When a Ga atom (with a share of the trapped electrons; neighbours O at 1.88, 1.97 and 1.99 Å; nearest metal Ga at 2.63 Å; 1.53 Å from the defect) at an O vacancy (charge 0; the missing O was bonded to 3 Ga; nearest metals Ga at 1.5 Å, Ga at 1.7 Å, Ga at 1.9 Å, Ga at 3.6 Å and Ga at 3.6 Å) in amorphous indium gallium oxide with an atomic In:Ga ratio of 1:5 is calculated with HSE06 ΔSCF on r2SCAN geometries (remark: not checked against measurements; a learned potential made the glass), the core-level Ga 2p binding-energy shift (relative to its element's mean in the defect-free film) is -0.41 eV.
We ran HSE06 ΔSCF on r2SCAN geometries on a Ga atom (neighbours O at 1.86, 1.93, 2.05 and 2.11 Å; H at 1.56 Å; nearest metal Ga at 3.02 Å; 1.56 Å from the defect) at an O vacancy holding one H (charge -1; as H on metal; the missing O was bonded to 1 In and 2 Ga; nearest metals Ga at 1.6 Å, In at 1.7 Å, Ga at 2.1 Å, Ga at 3.2 Å and Ga at 3.8 Å) in amorphous indium gallium oxide with an atomic In:Ga ratio of 1:2 (remark: not checked against measurements; a learned potential made the glass; metals trap two of the electrons, and in HSE06 such forms are almost never as stable as charge +1; without the cell's charged background, about 0.2 eV higher per unit of positive charge) and found that its core-level Ga 2p binding-energy shift (relative to its element's mean in the defect-free film) is -0.52 eV.
When a Ga atom (neighbours O at 1.82, 1.82, 1.85 and 1.88 Å; nearest metal Zn at 2.95 Å; 2.29 Å from the defect) at interstitial H (charge +1; as a hydroxyl; nearest metals Ga at 2.3 Å, Ga at 2.5 Å, Ga at 2.5 Å, Ga at 2.9 Å and Zn at 3.0 Å) in amorphous multicomponent oxide with In, Ga and Zn cations in a mole ratio of 2:3:1 is calculated with LAK ΔSCF on r2SCAN geometries (remark: not checked against measurements; a learned potential made the glass; includes a lasting rearrangement of the glass; without the cell's charged background, about 0.2 eV higher per unit of positive charge), the core-level Ga 2p binding-energy shift (relative to its element's mean in the defect-free film) is 0.57 eV.
We ran LAK ΔSCF on r2SCAN geometries on a Ga atom (neighbours O at 1.80, 1.83, 1.84 and 2.00 Å; nearest metal Ga at 2.77 Å; 2.45 Å from the defect) at an O vacancy (charge +2; the missing O was bonded to 1 In and 2 Ga; nearest metals In at 2.2 Å, Ga at 2.4 Å, Ga at 2.8 Å, In at 2.9 Å and In at 3.4 Å) in amorphous In-Ga oxide (In:Ga = 1:1) (remark: not checked against measurements; a learned potential made the glass; includes a lasting rearrangement of the glass; without the cell's charged background, about 0.2 eV higher per unit of positive charge) and found that its core-level Ga 2p binding-energy shift (relative to its element's mean in the defect-free film) is 0.39 eV.
When a Ga atom (neighbours O at 1.80, 1.83 and 1.89 Å; H at 1.65 Å; nearest metal Zn at 3.11 Å; 1.65 Å from the defect) at an O vacancy holding one H (charge -1; as H on metal; the missing O was bonded to 2 Ga and 2 Zn; nearest metals Ga at 1.7 Å, Zn at 2.1 Å, Ga at 2.3 Å, Zn at 2.4 Å and Zn at 2.8 Å) in amorphous gallium zinc oxide with an atomic Ga:Zn ratio of 1:1 is calculated with LAK ΔSCF on r2SCAN geometries (remark: not checked against measurements; a learned potential made the glass; it may ionize in a larger cell; metals trap two of the electrons; without the cell's charged background, about 0.2 eV higher per unit of positive charge), the core-level Ga 2p binding-energy shift (relative to its element's mean in the defect-free film) is -0.21 eV.
We ran r2SCAN ΔSCF on a Ga atom (neighbours O at 1.86, 1.96, 2.01 and 2.03 Å; H at 1.57 Å; nearest metal Ga at 2.90 Å; 1.57 Å from the defect) at an O vacancy with one H 2.6 Å away (charge -1; as H on metal; the missing O was bonded to 1 In and 2 Ga; the metals nearest to the vacant site are Ga at 1.4 Å, In at 1.9 Å, Ga at 2.1 Å, Zn at 3.1 Å and Ga at 3.4 Å) in amorphous multicomponent oxide with In, Ga and Zn cations in a mole ratio of 1:4:1 (remark: not checked against measurements; a learned potential made the glass; metals trap two of the electrons, and in HSE06 such forms are almost never as stable as charge +1; without the cell's charged background, about 0.2 eV higher per unit of positive charge) and found that its core-level Ga 2p binding-energy shift (relative to its element's mean in the defect-free film) is -0.74 eV.
When a Ga atom (bonded to 4 N at 1.92 to 1.95 Å; 3.8 Å from the defect's centre; 6.2 Å into the GaN from the interface at the Ga face (0001) of GaN) at interstitial H (charge -1; 2.9 Å into the GaN from the interface at the Ga face (0001) of GaN) in a stack of Al0.25Ga0.75N coherently grown on (0001)-oriented GaN is calculated with PBEsol ΔSCF on HSE06 geometries (remark: atoms' shifts narrowly missed their lab check; one small model of the interface; the alloy is an ordered stand-in), the core-level Ga 2p binding-energy shift (relative to the mean line inside the GaN without the defect) is -0.41 eV, the initial-state part of the Ga 2p shift (relative to the mean line inside the GaN without the defect) is -0.40 eV and the final-state (screening) part of the Ga 2p shift (relative to the mean line inside the GaN without the defect) is -0.01 eV.
We ran r2SCAN ΔSCF on a Ga atom (neighbours O at 1.81, 1.83, 1.90 and 1.98 Å; nearest metal Ga at 3.16 Å; 3.32 Å from the defect) at an O vacancy (charge +2; the missing O was bonded to 3 Ga; nearest metals Ga at 1.8 Å, Ga at 2.4 Å, Ga at 2.6 Å, Ga at 2.9 Å and Ga at 3.3 Å) in amorphous Ga-Zn oxide (Ga:Zn = 5:1) (remark: not checked against measurements; a learned potential made the glass; includes a lasting rearrangement of the glass; without the cell's charged background, about 0.2 eV higher per unit of positive charge) and found that its core-level Ga 2p binding-energy shift (relative to its element's mean in the defect-free film) is 0.42 eV.
We ran r2SCAN ΔSCF on a Ga atom (with a share of the trapped electrons; neighbours O at 1.88 and 1.89 Å; nearest metal Ga at 2.59 Å; 4.17 Å from the defect) at interstitial H (charge -1; as a hydroxyl; nearest metals Ga at 2.2 Å, Ga at 2.2 Å, Zn at 2.4 Å, Ga at 2.9 Å and Ga at 3.1 Å) in amorphous gallium zinc oxide with an atomic Ga:Zn ratio of 2:1 (remark: not checked against measurements; a learned potential made the glass; metals trap two of the electrons; without the cell's charged background, about 0.2 eV higher per unit of positive charge) and found that its core-level Ga 2p binding-energy shift (relative to its element's mean in the defect-free film) is -0.27 eV.
We ran HSE06 ΔSCF on r2SCAN geometries on a Ga atom (neighbours O at 1.87, 1.90, 1.93, 1.97 and 1.98 Å; nearest metal In at 2.98 Å; 2.38 Å from the defect) at interstitial H (charge +1; as a hydroxyl; nearest metals Ga at 2.4 Å, In at 2.6 Å, Ga at 2.7 Å, Ga at 3.1 Å and Ga at 3.2 Å) in amorphous In-Ga-Zn oxide (In:Ga:Zn = 3:2:1) (remark: not checked against measurements; a learned potential made the glass; includes a lasting rearrangement of the glass; without the cell's charged background, about 0.2 eV higher per unit of positive charge) and found that its core-level Ga 2p binding-energy shift (relative to its element's mean in the defect-free film) is -0.11 eV.